Computed values

crystal; symmetry; case; lab value; theory; remark; result
AgSbSiO5; C2/c; (110) surface; -; r2SCAN meta-GGA; -; surface energy per unit area 1.18 J/m2
molybdenum ditelluride; P-62c, hexagonal; -; -; r²SCAN+D4; -; "energy barrier for interlayer sliding 0.22 meV/Å²; interlayer sliding barrier (at the harder gap if there are two) 0.22 meV/Å²"
MgZrRh2; P6_3/mmc, hexagonal; -; -; r2SCAN meta-GGA; -; total magnetic moment per atom 0.00 Bohr magnetons per atom
LuZnGaO4; P2/m, monoclinic; -; -; HSE06 hybrid DFT; -; total magnetic moment per atom 0.00 Bohr magnetons per atom
Sr3TeSe2; Immm, orthorhombic; -; -; HSE06 hybrid DFT; -; computed E_gap 2.67 eV
Mg16Cu9Si2; P312; no spin; -; r2SCAN meta-GGA; -; computed E_gap 0.00 eV
Sr2Pa2O7; Fd-3m, cubic; -; -; r2SCAN meta-GGA; -; bulk modulus 109 GPa
vaterite-type YBO3; C2/c; -; -; PBEsol, at the excited state's structure; -; depth of the Ce³⁺ 5d level below the conduction band minimum 0.96 eV
Fe3GaB; C2/m; -; -; r2SCAN meta-GGA; -; "highest magnetic moment on any atom 2.71 μB; magnetic polarization J 0.00 T; magnitude of the spin polarisation of the Fermi-level density of states 0.00 %; energy of the lowest non-ferromagnetic order relative to the ferromagnetic state -11 meV per magnetic atom"
Lu2SCl4; Pnna, orthorhombic; -; -; r2SCAN meta-GGA; -; "theoretical density 3.75 g/cc; E_compound − E_competing phases 13 meV per atom; cohesive energy per atom 4.90 eV atom⁻¹"
BaSrMg2Ta2N6; Pmmn, orthorhombic; -; -; r2SCAN meta-GGA; -; "theoretical density 6.88 g/cc; E_compound − E_competing phases 32 meV per atom; cohesive energy per atom 5.61 eV atom⁻¹"
CuIn15O24; R-3; -; -; r2SCAN meta-GGA; the magnetic order is undecided; total magnetic moment per atom 0.05 Bohr magnetons per atom
Cu2TiTe4; P-3m1, trigonal; -; -; r²SCAN+D4; -; total magnetic moment per atom 0.00 Bohr magnetons per atom
Y5AgAlBi; Fmmm; -; -; r2SCAN meta-GGA; -; bulk modulus 58 GPa
Sr3VO4N; P2_1/c, monoclinic; -; -; r2SCAN meta-GGA; -; total magnetic moment per atom 0.00 Bohr magnetons per atom
Ni4In3SnO12; R3, rhombohedral; -; -; r2SCAN meta-GGA; -; formation enthalpy -1.44 eV atom⁻¹
(3 3 1)-oriented MgPdIn surface; F-43m, cubic; -; -; DFT (PBEsol); -; surface energy per unit area 0.96 J/m2
Sr2BiNiO6; P2_1/c, monoclinic; -; -; r2SCAN meta-GGA; -; formation enthalpy -1.90 eV atom⁻¹
CsLaZnTe3; Cmcm, orthorhombic; -; band gap 2.12 eV (orthorhombic, approximate); r2SCAN meta-GGA; -; computed E_gap 1.99 eV
CaCuSbS3; Pmn2_1, orthorhombic; -; -; r²SCAN+rVV10; -; "shear modulus G 16 GPa; Young's modulus (Y) 41 GPa"
Zn2Mo3O8; P6_3mc, hexagonal; -; -; r²SCAN+U; -; formation enthalpy -1.85 eV atom⁻¹
CuAl3O6; R-3, rhombohedral; -; -; r2SCAN meta-GGA; -; computed E_gap 1.34 eV
Nd3Ni2In2Sn5; Cmmm, orthorhombic; -; -; r2SCAN meta-GGA; -; "theoretical density 7.96 g/cc; E_compound − E_competing phases 12 meV per atom; DOS at EF 0.45 per eV per atom"
(10-11)-oriented Sc3C2 surface; P3m1, trigonal; -; -; r2SCAN meta-GGA; may be polar; surface energy per unit area 1.24 J/m2